Calculated properties

formula & system & functional & remark & distance from Ru to C (the 4 nearest C) [Å] & stretching force constant between Ru and C (the 4 nearest C) [eV/Å²] \\
\hline
cubic diamond (C) & substitutional Ru atom, neutral & HSE06 hybrid DFT & from a small supercell, whose images affect the defect strongly & 1.80 & 32.7 \\